First-principles data

When monoclinic BaPd2S4 [P2_1/m] is calculated with r2SCAN, the rms displacement at 298 K (S, a) is 0.098 Å, the rms displacement at 298 K (S, b) is 0.102 Å and the rms displacement at 298 K (S, c) is 0.104 Å.
We ran r2SCAN on monoclinic Al5CuSe8 [C2] (at a temperature of 300 K) and found that its lattice thermal conductivity is 6.2 W/(m K), its isotopically pure lattice thermal conductivity is 6.3 W/(m K), its lattice thermal conductivity in 100 nm grains is 2.9 W/(m K), its lattice thermal diffusivity is 3.9 mm²/s, its isochoric heat capacity is 1.57 MJ/(m³ K) and its heat capacity weighted anharmonic linewidth percent of frequency is 1.0.
We ran r2SCAN on orthorhombic Na2O6Si2Zn [Fdd2] (at a temperature of 600 K) and found that its lattice thermal conductivity (a) is 1.8 W/(m K), its lattice thermal conductivity (b) is 1.5 W/(m K) and its lattice thermal conductivity (c) is 1.7 W/(m K).
We ran r2SCAN+rVV10 on tetragonal AgInSe4Sn [I-4] and found that its rms displacement at 298 K (Ag, c) is 0.167 Å, its rms displacement at 298 K (Ag, perpendicular to c) is 0.167 Å, its rms displacement at 298 K (In, c) is 0.120 Å, its rms displacement at 298 K (In, perpendicular to c) is 0.132 Å, its rms displacement at 298 K (Sn, c) is 0.112 Å and its rms displacement at 298 K (Sn, perpendicular to c) is 0.115 Å.